First-principles data

| formula | space group | functional | theoretical band gap [eV] |
|---|---|---|---|
| RbOH·H2O | Cmc21 | HSE06 | 6.06 |